DFT results

CrPd2 (space group Immm); DFT (r2SCAN); atomic volume 14.7 Å³/atom
MgMn2Te4 (space group Fd-3m); r2SCAN+rVV10; principal EFG component Vzz at the Mg site 0.00 ×10²¹ V/m²; principal EFG component Vzz at the Mn site -0.27 ×10²¹ V/m²; EFG asymmetry parameter η at the Mn site 0.00; magnitude of CQ(Mn) 2.14 MHz; highest NQR transition frequency for Mn 0.641 MHz; principal EFG component Vzz at the Te site -7.85 ×10²¹ V/m²
C14H8N6O2 (space group P21/c); r2SCAN+rVV10; energy separation between the two highest valence bands 0.00 eV
BaPt (space group P63/mmc); DFT (r2SCAN); reflectivity (450 nm) 36 %; reflectivity (550 nm) 30 %; reflectivity (633 nm) 32 %; reflectivity (650 nm) 32 %
BaNiPtGe2 (space group I-4m2); DFT (r2SCAN); reflectivity (450 nm) 40 %; reflectivity (550 nm) 39 %; reflectivity (633 nm) 54 %; reflectivity (650 nm) 57 %
Sr2Ag3In2 (space group Cmcm); DFT (r2SCAN); reflectivity (450 nm) 55 %; reflectivity (550 nm) 59 %; reflectivity (633 nm) 56 %; reflectivity (650 nm) 55 %
HfRhPd2 (space group P4/mmm); DFT (r2SCAN); absorptive part of the interband relative permittivity at 3 eV 31; absorptive part of the interband relative permittivity at 5 eV 9.5
gadolinium molybdate (space group P-421m); r2SCAN shifted to the HSE06 gap; threshold energy for direct absorption of 1 per micrometer 5.25 eV; calculated absorption onset relative to the band gap 0.16 eV; threshold energy for direct absorption of 10 per micrometer 5.57 eV; direct-transition absorption coefficient α(589 nm) 0.00 per μm; maximum theoretical PV efficiency for a 0.5-micrometer-thick absorber (direct absorption only) 0.0 %